First-principles data

* clean Si(001)-(2×1) under +3.0% biaxial strain, reaction Ge2H6(g) → GeH3* + GeH3* (dissociative adsorption; the two halves go to facing atoms of two dimer rows) at whichever two nearby dimer atoms give the lowest path (bare Si and bare Si), lateral cell area of 2.51 nm²: r2SCAN+rVV10 (remark: the path was followed in a higher electronic state) product Ge–Si distance for the shorter of the two bonds formed in the reaction 2.38 Å, newly formed Ge-Si bond length in the product (longer of two) 2.38 Å